r²SCAN predicts that an In atom (bonded to 5 O; 3.89 Å from the defect) at an O vacancy holding one H (charge +1; as H on metal; the missing O was bonded to 3 In and 1 Zn; nearest metals Zn at 1.8 Å, In at 2.1 Å, In at 2.3 Å, In at 2.6 Å and In at 3.4 Å) in amorphous indium zinc oxide with an atomic In:Zn ratio of 2:1 (remark: such values missed their lab check, which had only other elements; a learned potential made the glass) has an indium-115 quadrupolar coupling C_Q of -180 MHz and a quadrupolar asymmetry parameter ηQ of 0.07. LAK on r2SCAN geometries gives an In atom (bonded to 6 O; 3.85 Å from the defect) at an O vacancy holding one H (charge -1; as H on metal; the missing O was bonded to 1 In and 2 Ga; nearest metals Ga at 1.6 Å, In at 2.3 Å, Ga at 2.6 Å, Zn at 3.5 Å and Ga at 3.5 Å) in a-InGaZnO4 at a low density of 5.53 g/cm³ (remark: such values missed their lab check, which had only other elements; a learned potential made the glass; metals trap two of the electrons, and in HSE06 such forms are almost never as stable as charge +1; includes a lasting rearrangement of the glass) an indium-115 quadrupolar coupling C_Q of -82 MHz. LAK on r2SCAN geometries predicts that an In atom (bonded to 5 O at 2.07 to 2.41 Å) in amorphous InGaZnO_x (In/Ga/Zn molar ratio 3/1/2) (defect-free, quenched sample 4) (remark: such values missed their lab check, which had only other elements; a learned potential made the glass; the sign means little, as η is near 1) has an indium-115 quadrupolar coupling C_Q of -266 MHz. LAK on r2SCAN geometries predicts that an In atom (bonded to 5 O; to 6 O without the defect; 2.51 Å from the defect) at an O vacancy holding one H (charge +1; as H on metal; the missing O was bonded to 1 In, 1 Ga and 2 Zn; nearest metals Zn at 1.8 Å, Zn at 2.1 Å, In at 2.5 Å, Ga at 2.9 Å and Zn at 3.4 Å) in amorphous InGaZnO_x (In/Ga/Zn molar ratio 4/2/3) (remark: such values missed their lab check, which had only other elements; a learned potential made the glass; the sign means little, as η is near 1) has an indium-115 quadrupolar coupling C_Q of -165 MHz. HSE06 on r2SCAN geometries predicts that an In atom (bonded to 5 O at 2.09 to 2.16 Å) in non-crystalline In2O3 (defect-free, quenched sample 3) (remark: such values missed their lab check, which had only other elements; a learned potential made the glass; the sign means little, as η is near 1) has an indium-115 quadrupolar coupling C_Q of -199 MHz. LAK on r2SCAN geometries gives an In atom (bonded to 5 O at 2.07 to 2.31 Å) in amorphous InGaZnO_x (In/Ga/Zn molar ratio 10/1/1) (defect-free, quenched sample 4) (remark: such values missed their lab check, which had only other elements; a learned potential made the glass) an indium-115 quadrupolar coupling C_Q of -161 MHz. HSE06 on r2SCAN geometries gives an In atom (bonded to 5 O; 3.81 Å from the defect) at interstitial H (charge -1; as H on metal; nearest metals In at 1.9 Å, In at 2.0 Å, Ga at 3.2 Å, Ga at 3.3 Å and In at 3.3 Å) in amorphous InGaZnO_x (In/Ga/Zn molar ratio 2/1/1) (remark: such values missed their lab check, which had only other elements; a learned potential made the glass; usually not the lowest form at this charge) an indium-115 quadrupolar coupling C_Q of 215 MHz. LAK on r2SCAN geometries gives an In atom (bonded to 6 O; 3.88 Å from the defect) at an O vacancy (charge +2; the missing O was bonded to 2 In and 1 Zn; nearest metals Zn at 2.2 Å, In at 2.3 Å, In at 2.7 Å, Zn at 3.2 Å and In at 3.3 Å) in amorphous InGaZnO_x (In/Ga/Zn molar ratio 5/1/3) (remark: such values missed their lab check, which had only other elements; a learned potential made the glass) an indium-115 quadrupolar coupling C_Q of 221 MHz. HSE06 on r2SCAN geometries predicts that an In atom (bonded to 6 O at 2.10 to 2.53 Å) in amorphous In-Ga-Zn oxide (In:Ga:Zn = 5:1:6) (defect-free, quenched sample 3) (remark: such values missed their lab check, which had only other elements; a learned potential made the glass) has an indium-115 quadrupolar coupling C_Q of 316 MHz. r²SCAN predicts that an In atom (bonded to 6 O; 3.61 Å from the defect) at an O vacancy (charge 0; the missing O was bonded to 2 In and 1 Ga; nearest metals Ga at 1.6 Å, In at 2.2 Å, In at 2.6 Å, Ga at 3.0 Å and In at 3.6 Å) in amorphous indium gallium oxide with an atomic In:Ga ratio of 3:1 (remark: such values missed their lab check, which had only other elements; a learned potential made the glass) has an indium-115 quadrupolar coupling C_Q of -100 MHz and a quadrupolar asymmetry parameter ηQ of 0.76. r²SCAN predicts that an In atom (bonded to 5 O; 2.74 Å from the defect) at an O vacancy (charge +2; the missing O was bonded to 3 In; nearest metals In at 2.0 Å, In at 2.3 Å, In at 2.7 Å, In at 3.2 Å and In at 3.3 Å) in amorphous indium zinc oxide with an atomic In:Zn ratio of 5:1 (remark: such values missed their lab check, which had only other elements; a learned potential made the glass) has an indium-115 quadrupolar coupling C_Q of 362 MHz and a quadrupolar asymmetry parameter ηQ of 0.87. LAK on r2SCAN geometries predicts that an In atom (bonded to 5 O; 2.50 Å from the defect) at an O vacancy holding two H (charge +2; as one H on metal and a hydroxyl; the missing O was bonded to 1 In and 3 Zn; nearest metals Zn at 1.9 Å, Zn at 1.9 Å, In at 2.4 Å, Zn at 2.5 Å and Zn at 3.0 Å) in amorphous indium zinc oxide with an atomic In:Zn ratio of 1:3 (remark: such values missed their lab check, which had only other elements; a learned potential made the glass) has an indium-115 quadrupolar coupling C_Q of 259 MHz.